DFT results

Within rev-vdW-DF2//r²SCAN+rVV10, the reaction Hf(N2H4)* + 4 F* → Hf vacancy + HfF4(N2H4)(g) at a top Hf atom (originally bonded to 6 F; already out on the surface, 6.3 Å from its lattice site) on fluorinated monoclinic HfO2(-111), with 18.3 F per nm² (in a rebuilt form of the surface, 1.31 nm² cell) (remark: not checked against measurements; the surface has many rebuilt forms, and lower ones may exist; the surface is metastable, as it has a lower form) is found to have a desorption energy of the volatile etch product of 2.25 eV.